DFT results

Compound & Case & Method & Remark & Result \\
\hline
amorphous mixed oxide of indium, gallium and zinc in the atomic proportions 2:1:1 & O atom (bonded to 1 In, 1 Ga and 1 Zn; 3.08 Å from the defect) at an O vacancy (charge +2; the missing O was bonded to 2 In, 1 Ga and 1 Zn; nearest metals In at 2.1 Å, Ga at 2.4 Å, In at 2.7 Å, Zn at 2.7 Å and In at 3.5 Å) & r²SCAN & such values missed their lab check; a learned potential made the glass & oxygen-17 quadrupolar coupling C_Q 5.02 MHz; EFG asymmetry parameter η 0.10 \\
a-InGaO (In:Ga = 1:2) & O atom (bonded to 4 In at 2.12 to 2.23 Å), defect-free, quenched sample 4 & r²SCAN & such values missed their lab check; a learned potential made the glass & oxygen-17 quadrupolar coupling C_Q 2.15 MHz; EFG asymmetry parameter η 0.31 \\
amorphous In-Ga-Zn oxide (In:Ga:Zn = 2:1:3) & O atom (bonded to 3 In and 1 Zn; 3.17 Å from the defect) at an O vacancy (charge 0; the missing O was bonded to 1 In and 2 Zn; nearest metals Zn at 1.2 Å, In at 1.8 Å, Zn at 2.5 Å, Zn at 3.3 Å and Zn at 3.3 Å) & HSE06 on r2SCAN geometries & such values missed their lab check; a learned potential made the glass & oxygen-17 quadrupolar coupling C_Q -3.75 MHz \\
amorphous In-Zn oxide (In:Zn = 2:1) & O atom (bonded to 4 In; 3.10 Å from the defect) at an O vacancy holding one H (charge +1; as H on metal; the missing O was bonded to 4 In; nearest metals In at 1.9 Å, In at 2.1 Å, In at 2.4 Å, In at 2.6 Å and In at 3.3 Å) & LAK on r2SCAN geometries & such values missed their lab check; a learned potential made the glass & oxygen-17 quadrupolar coupling C_Q 2.01 MHz \\
a-GaZnO (Ga:Zn = 2:1) & O atom (bonded to 2 Ga and 1 Zn; 3.56 Å from the defect) at an O vacancy (charge +2; the missing O was bonded to 2 Ga and 2 Zn; nearest metals Ga at 2.1 Å, Zn at 2.2 Å, Ga at 2.4 Å, Ga at 3.5 Å and Zn at 3.5 Å) & HSE06 on r2SCAN geometries & such values missed their lab check; a learned potential made the glass; includes a lasting rearrangement of the glass & oxygen-17 quadrupolar coupling C_Q 6.43 MHz \\
a-InGaO (In:Ga = 3:1) & O atom (bonded to 3 In and 1 Ga; 3.81 Å from the defect) at interstitial H (charge -1; as H on metal; nearest metals In at 1.9 Å, In at 1.9 Å, In at 2.4 Å, In at 3.1 Å and In at 3.2 Å) & r²SCAN & such values missed their lab check; a learned potential made the glass; usually not the lowest form at this charge & oxygen-17 quadrupolar coupling C_Q -1.75 MHz; EFG asymmetry parameter η 0.85 \\
amorphous mixed oxide of indium, gallium and zinc in the atomic proportions 2:3:1 & O atom (bonded to 1 In and 2 Ga at 1.83 to 2.09 Å), defect-free, quenched sample 5 & r²SCAN & such values missed their lab check; a learned potential made the glass & oxygen-17 quadrupolar coupling C_Q 4.69 MHz; EFG asymmetry parameter η 0.57 \\
amorphous In-Ga-Zn oxide (In:Ga:Zn = 1:2:1) & O atom (bonded to 1 In, 2 Ga and 1 Zn at 1.87 to 2.25 Å), defect-free, quenched sample 6 & r²SCAN & such values missed their lab check; a learned potential made the glass & oxygen-17 quadrupolar coupling C_Q 1.64 MHz; EFG asymmetry parameter η 0.89 \\